Calculated properties

rubidium barium bismuth oxide (RbBa2BiO5) [Immm] was studied in r2SCAN shifted to the HSE06 gap, where its direct absorption edge (α = 1 μm⁻¹) equals 3.27 eV, its calculated energy difference ΔE (absorption onset minus band gap) equals 0.37 eV, its direct absorption edge (α = 10 μm⁻¹) equals 3.70 eV, its direct contribution to the absorption coefficient at 589 nm equals 0.00 per μm and its ideal PCE at 0.5 μm absorber thickness (direct transitions only) equals 2.4 %.
NaClF2 [R-3m] was studied in HSE06 hybrid DFT, where its calculated Eg equals 4.20 eV.
Within r2SCAN meta-GGA, Ca2PdPt4Si3 [P-4m2] is found to have a density of states at the Fermi energy of 0.55 per eV per atom.
Within r2SCAN meta-GGA, the Y-Ru-In compound Y2RuIn8 [P4/mmm] is found to have an electron occupation of the 4d subshell per yttrium atom of 2.4, a band center ε_4d − EF of occupied Y states of -2.24 eV, an electron occupation of the 4d subshell per ruthenium atom of 7.6, a band center ε_4d − EF of occupied Ru states of -1.85 eV, an electron occupation of the 5s subshell per indium atom of 1.1 and a band center ε_5s − EF of occupied In states of -5.71 eV.
Within r2SCAN meta-GGA, silver tantalum molybdenum oxide (AgTaMoO6) [P-31c] is found to have a B/G of 3.00, a P-wave velocity VP of 4.23 km s⁻¹, a transverse speed of sound of 2.03 km s⁻¹, an average sound velocity of 2.28 km s⁻¹, a TD of 289 K and a minimum lattice thermal conductivity κ_min of 0.84 W/m·K.
Hg3TeS2 [Cc] was studied in r2SCAN+rVV10, where its tellurium electric field gradient (Vzz) equals -4.77 ×10²¹ V/m² and its Te quadrupolar asymmetry parameter ηQ equals 0.70.
Within r2SCAN+rVV10, LaSAt [R-3m] is found to have an average Bader volume per La atom of 22.3 Å^3, an average Bader volume per S atom of 30.6 Å^3 and an average Bader volume per At atom of 55.5 Å^3.
ordered BiOI0.5Br0.5 [P4mm] was studied in r2SCAN+rVV10 shifted to the HSE06 gap, where its long-wavelength limit of the optical refractive index n∞ equals 2.55, its ion-clamped dielectric constant equals 6.48, its optical constant n at 589 nm equals 2.70, its long-wavelength birefringence equals 0.213, its optical anisotropy Δn (589 nm) equals 0.259 and its direct absorption edge (α = 1 μm⁻¹) equals 2.99 eV.